When LaAlO3(110) [Pm-3m] (distorted by relaxation) deposited on Rh(110) [Fm-3m] is calculated with r²SCAN+rVV10 (remark: this method missed its lab check), the out-of-plane high-frequency dielectric constant of the film is 4.47. When F-terminated diamond(111) covered by TiNi3 is calculated with DFT-r2SCAN, the γ_int is -3.40 J/m². We ran DFT-r2SCAN on Ge(110) covered by BePd and found that its γ_int is 0.78 J/m². When a-HfO2 with a crystalline TaAlC2 overlayer, with 7 interfacial O atoms per nm² is calculated with DFT-r2SCAN (remark: a learned potential made the glass; this method failed its lab check), the effective work function of the metal on the dielectric is 3.681 eV. We ran r²SCAN with HSE06 band edges on TiTe on Si(111) (remark: this method failed its lab check) and found that its electron Schottky barrier is 0.28 eV and its hole Schottky barrier is 0.84 eV. We ran r²SCAN+rVV10 on monolayer PtTe2 on Re(0001) and found that its rigid work of separation is 1.713 J/m², its out-of-plane spacing between the 2D layer and the electrode is 2.55 Å, its work function Φ of the contact is 5.121 eV and its change in vacuum level upon adsorption of the 2D material is -0.486 eV. When a-HfSiO4 with an Ir3Y overlayer is calculated with DFT-r2SCAN (remark: a learned potential made the glass), the electrode work function (WF) after interface cleavage is 2.843 eV and the unrelaxed work of adhesion is 1.582 J/m². When ScPd3(100) [Pm-3m] deposited on Cu3NbSe4(100) [P-43m] is calculated with r²SCAN+rVV10 (remark: this method failed a lab check: work of separation), the ideal work of separation is 1.68 J/m². We ran r²SCAN+rVV10 on TbHg(110) [Pm-3m] deposited on Te(10-10) [P3121] (remark: this method failed a lab check: work of separation) and found that its ideal work of separation is 1.93 J/m². We ran r²SCAN+rVV10 with HSE06 band edges on ZnSnP2(100) [I-42d] grown on Sr2TiO4(001) [I4/mmm] and found that its ΔEv (film relative to the substrate) is 2.55 eV and its ΔEc (film relative to the substrate) is 0.73 eV. We ran r²SCAN+rVV10 on Cu2CdGeTe4(001) [I-42m] deposited on PbZrO3(001) [Pbam] and found that its ideal work of separation is 0.78 J/m², its shortest nearest-neighbor distance across the interface is 1.92 Å and its potential step due to the interface dipole is 0.30 eV. We ran r²SCAN+rVV10 with HSE06 band edges on Co2Si(100) [Pnma] on a Zn3P2(001) [P42/nmc] substrate (remark: this method failed a lab check: a barrier's change between two metals on one substrate) and found that its electron Schottky barrier is 0.53 eV and its hole Schottky barrier is 0.64 eV.